Computed values

When Pb2GeSi7 (R3m) (on the lattice of Sn2GeSi7) is calculated with r2SCAN+rVV10, the density of states within about 0.2 eV of the Fermi level is 0.095 states/eV per atom. When AlGa₃N₃Sb (Cm) ((001) biaxial strain, ε = +1.2%) is calculated with HSE06 (remark: doubtful), the theoretical smallest direct gap is 0.659 eV. When Hg₂Mg₂Ca (I4/mmm) (lattice fixed to that of CaMg₂Au₂) is calculated with LDA, the theoretical band gap is 0.00 eV. We ran HSE06 on Ni₄TaHfSi₄ (Cmmm) and found that its density of states within about 0.2 eV of the Fermi level is 0.336 states/eV per atom. When AuCoSr₂C (P4/mmm) is calculated with LDA, the formation energy is -0.19 eV per atom. We ran PBEsol on Hg₂SSe (P3m1) and found that its shear modulus (Hill average) is 14.59 GPa, its Young's modulus (Hill average) is 40.21 GPa, its energy relative to the I-42d structure is 9.17 meV/atom, its Poisson's ratio (Hill average) is 0.378, its longitudinal speed of sound in a polycrystal is 3.075 km/s and its transverse speed of sound in a polycrystal is 1.363 km/s. We ran r²SCAN on Pt₂CaSrGe₂Si₄ (Amm2) and found that its volume is 18.8 Å³ per atom. When zircon-type VScO₄ is calculated with PBEsol, the elastic constant C44 is 27.56 GPa, the highest zone-centre vibration of the computed cell is 922.3 cm⁻¹, the Poisson's ratio (Hill average) is 0.367, the longitudinal speed of sound in a polycrystal is 7.678 km/s, the transverse speed of sound in a polycrystal is 3.521 km/s and the elastic Debye temperature is 521.0 K. When Cd₂Ba (Fd3̄m) is calculated with LDA, the density of states within about 0.2 eV of the Fermi level is 0.991 states/eV per atom. We ran PBEsol on GaBAsSb (Pmm2) and found that its density of states within about 0.2 eV of the Fermi level is 0.064 states/eV per atom, its shear modulus (Hill average) is 50.54 GPa, its Young's modulus (Hill average) is 125.5 GPa, its Poisson's ratio (Hill average) is 0.241, its Vickers hardness (empirical estimate) is 7.631 GPa and its longitudinal speed of sound in a polycrystal is 5.103 km/s. We ran r²SCAN on InZnZr₂ (Pmmm) and found that its density of states within about 0.2 eV of the Fermi level is 0.696 states/eV per atom, its mean Fermi velocity is 3.703 10⁵ m/s, its Drude plasma energy (mean over directions) is 3.993 eV and its resistivity times mean free path, ρλ (mean over directions) is 13.84 10⁻¹⁶ Ω m². When FeCrV₄ (P4/mmm) ((001) biaxial strain, ε = +2%) is calculated with r²SCAN, the lattice constant a is 2.946 Å, the lattice constant c is 8.681 Å, the density is 6.870 g/cm³, the mean distance to the nearest neighbour is 2.516 Å, the shortest distance from Fe to its first shell of neighbours is 2.513 Å and the longest distance from Fe to its first shell of neighbours is 2.513 Å. We ran PBEsol on Cd₃ZnBa₈ (C2/m) and found that its density of states within about 0.4 eV of the Fermi level is 1.017 states/eV per atom, its shear modulus (Hill average) is 10.29 GPa, its Young's modulus (Hill average) is 25.40 GPa, its highest zone-centre vibration of the computed cell is 93.27 cm⁻¹, its energy of mixing from Ba2Zn and Ba2Cd in the I4/mmm structure is 2.858 meV/atom and its Poisson's ratio (Hill average) is 0.234. We ran r²SCAN on Hf₂N₂O (I4/mmm) (remark: doubtful) and found that its lattice constant c is 10.85 Å. When RhMnTiSi (F4̄3m) is calculated with HSE06 (remark: without LO-TO splitting), the highest zone-center phonon is 317 cm⁻¹. We ran HSE06 on ScRbO₂ (P6₃/mmc) (at 1.5 gigapascals) and found that its theoretical smallest direct gap is 5.578 eV.